Computed values

Compound & System & Method & Remark & ω$_{harm}$ (intensity-weighted mean) [cm^-1] \\
\hline
α-cristobalite SiO$_{2}$(101) slab bearing 4.9 single silanols (≡Si-OH) per square nanometer of surface & band of the symmetric N-C stretch of CH3 bonded to N (mixed with the rock of CH3 bonded to N; 3 modes per cell) at the reacting site after the step B-O-H* + Hf(NMe2)4 → B-O-Hf(NMe2)3* + HNMe2 (earlier: BCl3 binds at O-H and loses Cl as HCl, then H2O replaces the grafted group's Cl with OH, releasing HCl (twice)), 1.6 nm² cell & rev-vdW-DF2 & such values missed their lab check in r2SCAN+rVV10; the product may have lower forms & 943 \\